Calculated properties

compound & symmetry & theory & remark & calculated onset above band gap [eV] & onset of direct absorption at 10 per μm [eV] & direct absorption at 589 nm [per μm] & efficiency of an ideal solar cell 0.5 μm thick by direct absorption [%] \\
\hline
tetragonal La2PoO2 & I4/mmm & r2SCAN shifted to the HSE06 gap + SOC & - & 0.17 & 2.53 & 4.1 & 21.4 \\
monoclinic K2CeEr2S6 & C2/m & r2SCAN+rVV10 shifted to the HSE06 gap & 4f levels left out & 0.20 & 2.88 & 0.00 & 8.2 \\
monoclinic Na2LaPuSe4 & P2/m & r2SCAN+rVV10 shifted to the HSE06 gap & - & 0.22 & 3.64 & 0.00 & 8.3 \\
orthorhombic perovskite PrRhO3 & - & r2SCAN shifted to the HSE06 gap & 4f levels left out & 0.26 & 2.75 & 0.00 & 12.5 \\
monoclinic Li2NpSbTe4 & P2/m & r2SCAN+rVV10 shifted to the HSE06 gap & - & 0.40 & 2.22 & 7.0 & 23.2 \\
monoclinic HfS2 & P21/m & r2SCAN shifted to the HSE06 gap & - & 0.48 & 2.74 & 0.00 & 11.5 \\
Ca3Ce2ThN6 & C2/m & r2SCAN shifted to the HSE06 gap & - & 0.12 & 2.68 & 0.00 & 12.7 \\
triclinic C12H10N2S6 & P-1 & r2SCAN+rVV10 shifted to the HSE06 gap & - & 0.07 & 3.44 & 0.00 & 19.1 \\
hexagonal AgF & P63/mmc & r2SCAN shifted to the HSE06 gap & - & 1.15 & 3.69 & 0.00 & 4.8 \\
BiTeSe & C2/m & r2SCAN shifted to the HSE06 gap + SOC & - & 0.03 & 0.77 & 31 & 15.6 \\
triclinic Ba11Ta6S26 & P1 & r2SCAN+rVV10 shifted to the HSE06 gap & - & 0.28 & 2.38 & 5.0 & 24.0 \\
orthorhombic Sr2ZnBiSb & Cmc21 & r2SCAN shifted to the HSE06 gap + SOC & - & 0.04 & 1.75 & 18 & 7.0 \\
trigonal KLiTeI6 & P312 & r2SCAN+rVV10 shifted to the HSE06 gap & - & 0.02 & 2.62 & 0.00 & 12.4 \\
trigonal PbAlSbO6 & P-31c & r2SCAN shifted to the HSE06 gap & - & 0.13 & 4.18 & 1.3 & 18.7 \\
RbBiSeS & R3m & r2SCAN+rVV10 shifted to the HSE06 gap & - & 0.61 & 2.69 & 0.00 & 11.0 \\
orthorhombic PrHoS3 & Cmcm & r2SCAN shifted to the HSE06 gap & 4f levels left out & 1.01 & 3.13 & 0.051 & 8.0 \\